Compound  Method  Remark  ΔE of reaction with adsorbates at infinite separation [eV]
elementary step H<sub>2</sub>* → 2H* on the Ru(10-11) surface  rev-vdW-DF2  not checked against measurements  -0.81
surface reaction Mo(PF<sub>2</sub>)<sub>2</sub>(PF<sub>3</sub>)<sub>3</sub>_ads → Mo(PF<sub>2</sub>)<sub>2</sub>(PF<sub>3</sub>)<sub>2</sub>_ads + PF<sub>3</sub>_ads over Mo(110)  RPBE//rev-vdW-DF2  this method puts whole depositions too far uphill; a bond is so stretched that an adsorbate may be little more than its pieces  -0.96